Computed values

S-doped Mo Σ13(320) GB (S_i at site 1 + S_Mo at the tight site) | PET-MAD (a learned potential) | average segregation energy per defect: -1.72 eV | grain boundary energy: 0.15 J/m^2 | grain-boundary free volume: 0.730 Å
a Σ11(113) grain boundary in Ir with Si for its roomy atom | PET-MAD (a learned potential) | average segregation energy per defect: -0.0280 eV | grain boundary energy: 0.419 J/m^2 | grain-boundary free volume: 1.22 Å
C-decorated Mo Σ5(310) grain boundary (2-fold cell, one C atom in interstitial void 1 and one in void 2) | r2SCAN (on a learned potential's structure, mesh ang: 32) | average segregation energy per defect: -1.97 eV | grain boundary energy: -0.139 J/m^2
Σ = 3 (112) molybdenum grain boundary decorated with oxygen at both interstitial void 2 and the compressed substitutional site in a cell enlarged 2-fold | r2SCAN (relaxing) | average segregation energy per defect: -1.56 eV | grain boundary energy: -1.46 J/m^2 | grain-boundary free volume: 0.694 Å
Ru (10-14) grain boundary with C at interstitial sites 1, 2 and 3 | PET-MAD (a learned potential) | average segregation energy per defect: -0.925 eV | grain boundary energy: -0.0524 J/m^2 | grain-boundary free volume: 0.584 Å
Σ27(115) Rh GB with B_i in cavity 1 | DFT (r2SCAN) | average segregation energy per defect: -1.17 eV | grain boundary energy: 0.411 J/m^2 | grain-boundary free volume: 0.503 Å
Ru (10-12) GB with O at both interstitial site 1 and the large-volume substitutional site | PET-MAD (a learned potential, grain ang: 18, relaxed ang: 13) | average segregation energy per defect: -1.16 eV | grain boundary energy: -1.43 J/m^2 | grain-boundary free volume: 1.13 Å
Σ19(116) grain boundary in W with Cl in hole 1 and Cl in hole 2 and its tight atom taken out | PET-MAD (a learned potential) | average segregation energy per defect: -3.26 eV | grain boundary energy: -0.985 J/m^2 | grain-boundary free volume: 1.50 Å